DFT results

According to PBEsol on HSE06 bands with spin–orbit coupling, YAgSe2 (C2) has a μ<sub>n</sub> (directional avg., T = 300 K) of 55.95 cm² V⁻¹ s⁻¹ and an isotropically averaged hole mobility (T = 300 K) of 61.63 cm² V⁻¹ s⁻¹.
At the TPSS level, Mo<sub>3</sub>Nb<sub>2</sub>Si (Cmmm, orthorhombic) shows a DOS within ~0.4 eV of E<sub>F</sub> of 0.756 states/eV per atom.
According to N12, Sn5Si3 (Amm2) has a formation enthalpy of 0.17 eV atom⁻¹.
At the HISS+SOC level, TaB<sub>4</sub> (P6<sub>3</sub>/mmc, hexagonal) shows a DOS within ~0.2 eV of E<sub>F</sub> of 0.174 states/eV per atom.
According to PET-OMat-S (machine-learned potential), Ti2ZrMoC4 (Pmmm) has a formation enthalpy of -0.66 eV atom⁻¹.
According to PBEsol, SnCaRb<sub>2</sub>O<sub>4</sub> (P2/m, monoclinic) has a bulk elastic modulus of 82 GPa.
According to HSE06, In<sub>4</sub>SiO<sub>8</sub> (C2/m, monoclinic) (remark: without LO-TO splitting) has a highest Γ-point phonon frequency of 914 1/cm.
According to HSE06, CuRuRhTa (F-43m, cubic) has an elastic constant C<sub>44</sub> of 129.8 GPa and a Poisson's ratio (Voigt–Reuss–Hill average) of 0.342.